DFT results

| compound | space group | system | theory | remark | defect formation energy [eV] |
|---|---|---|---|---|---|
| TaVMoC2 | R3m, #160 | neutral Mo vacancy (Vac_Mo), 35-atom cell, from the pure elements | r²SCAN+SOC | - | 2.9 |
| Ta2Te3 | - | neutral Te vacancy (site 3 of 3) in a sheet, 30-atom cell, Ta-rich | r2SCAN meta-GGA | - | 2.2 |
| SbN2Te2 | P-1, #2 | neutral Sb vacancy (V_Sb), 35-atom cell, from the pure elements | r²SCAN+D3(BJ) | - | 0.5 |
| Si6Ge5Sn | P-4m2 | neutral Sn-on-Ge antisite (site 1 of 3), 24-atom cell, from the pure elements | r²SCAN+rVV10 | - | 0.5 |
| Sc2IrBiO8 | Cmmm | neutral Bi-on-Sc antisite, 24-atom cell, from the pure elements | r2SCAN meta-GGA | not the ground state; doubtful | 7.3 |
| silver indium telluride | P-4m2, #115 | neutral Te vacancy (V_Te), 32-atom cell, from the pure elements | AM05 | doubtful: it includes the strain energy of another functional's geometry | 1.9 |
| Ir4Ni5 | I4/mmm | neutral Ni vacancy (next to 8 Ir and 4 Ni), 27-atom cell, Ni-rich | r²SCAN+rVV10 | - | 1.4 |
| VNbW2O10 | P4mm, #99 | neutral O vacancy (Vac_O) (next to 1 Nb), 28-atom cell, from the pure elements | r2SCAN meta-GGA | doubtful | 5.8 |
| MgLaCuZn | F-43m | neutral Cu-on-Mg antisite, 32-atom cell, from the pure elements | r²SCAN+rVV10+SOC | - | 1.1 |
| Ga3AlN2Sb2 | P1, #1 | neutral Ga vacancy (V_Ga) (site 1 of 6), 32-atom cell, from the pure elements | DFT (PBEsol) | doubtful | 1.1 |
| Y6As2Sb3Bi | P-1, #2 | neutral Bi on the Sb site (Bi_Sb) (site 1 of 2), 36-atom cell, from the pure elements | r²SCAN+D3(BJ)+SOC | doubtful: it includes the strain energy of another functional's geometry | 0.6 |
| Ba4SrAu2O8 | I4/mmm | neutral H interstitial, 60-atom cell, from the pure elements | r2SCAN meta-GGA | - | 1.7 |
| BaZn2GeSi | I4mm, #107 | neutral Si on the Zn site (Si_Zn), 25-atom cell, from the pure elements | r²SCAN+SOC | - | 1.2 |
| Y6Bi2Sb3Te | C2/m | neutral Sb interstitial, 36-atom cell, from the pure elements | DFT (PBEsol) | - | 3.6 |
| Sr6Ga5N | R-3c, #167 | neutral Ga vacancy (V_Ga) (3-fold site), 24-atom cell, from the pure elements | SevenNet-0 (machine-learned potential) | - | 1.1 |
| SnSi6 | C2/m | neutral Li interstitial, 42-atom cell, Sn-rich | HSE06 hybrid DFT | doubtful: it includes the strain energy of another functional's geometry | 0.4 |
| Ga3AlN3P | P3m1, #156 | neutral N vacancy (V_N) (site 2 of 6), 48-atom cell, from the pure elements | r2SCAN meta-GGA | - | 5.9 |
| YMn8Fe4 | I4/mmm, #139 | neutral Fe on the Mn site (Fe_Mn) (14-fold site), 26-atom cell, from the pure elements | r2SCAN meta-GGA | doubtful: the cell may not be fully relaxed | -0.2 |
| Hf6MnSn2 | P-62m, #189 | neutral Hf vacancy (V_Hf) (13-fold site), 27-atom cell, from the pure elements | HSE06 hybrid DFT | doubtful: it includes the strain energy of another functional's geometry | 2.2 |
| LaIrSb | P31m | neutral Sb-on-Ir antisite (next to 6 La and 3 Sb), 27-atom cell, from the pure elements | DFT (PBEsol) | - | 1.4 |
| Zr4AlN2 | Cmcm, #63 | neutral O interstitial (O_i), 28-atom cell, from the pure elements | r2SCAN meta-GGA | - | -3.9 |
| MgPd4As2 | P1, #1 | neutral As vacancy (V_As) (site 4 of 4), 28-atom cell, from the pure elements | HSE06 hybrid DFT | doubtful: it includes the strain energy of another functional's geometry | 1.0 |
| HfZr4NbN6 | P3m1 | neutral Zr vacancy (site 3 of 4), 36-atom cell, from the pure elements | HSE06 hybrid DFT | doubtful: it includes the strain energy of another functional's geometry | 2.2 |
| ordered Ba0.5Sr0.5Al2 | F-43m, #216 | neutral Sr on the Ba site (Sr_Ba), 24-atom cell, from the pure elements | HSE06 hybrid DFT | doubtful: it includes the strain energy of another functional's geometry | -0.2 |
| NbWRu2O8 | Pmmm, #47 | neutral O vacancy (V_O) (next to 2 Ru and 1 W), 36-atom cell, from the pure elements | DFT-LDA | doubtful: it includes the strain energy of another functional's geometry | 4.8 |
| Al7P4As2Sb | R3m, #160 | neutral As on the Al site (As_Al) (site 7 of 7), 56-atom cell, from the pure elements | AM05 | doubtful: it includes the strain energy of another functional's geometry | 2.2 |
| Ti3MnPt12 | P4/mmm, #123 | neutral Pt vacancy (V_Pt) (site 3 of 5), 32-atom cell, from the pure elements | DFT (PBEsol) | - | 2.3 |
| Sr2SnGe2 | P4/mbm, #127 | neutral Sn vacancy (V_Sn), 30-atom cell, from the pure elements | r²SCAN+SOC | doubtful: it includes the strain energy of another functional's geometry | 1.3 |
| La12AgAl3 | P4/mmm, #123 | neutral La vacancy (V_La) (site 4 of 5), 32-atom cell, from the pure elements | PET-OMat-S (machine-learned potential) | doubtful: the cell's symmetry or starting geometry may have kept it from a lower structure | 0.7 |
| Pt2CuGa | P4/mmm, #123 | neutral Cu on the Pt site (Cu_Pt), 32-atom cell, from the pure elements | HSE06 hybrid DFT | doubtful: it includes the strain energy of another functional's geometry | 0.8 |
| Sc5Sb4Se | Immm | neutral Sb-on-Sc antisite (site 2 of 3), 30-atom cell, from the pure elements | PET-MAD-S 1.6 (machine-learned potential) | - | 3.6 |
| Hf4ZrSe8Te2 | P3m1 | neutral Te-on-Se antisite (site 3 of 8), 45-atom cell, from the pure elements | HSE06+D3(BJ) | doubtful: it includes the strain energy of another functional's geometry | 0.7 |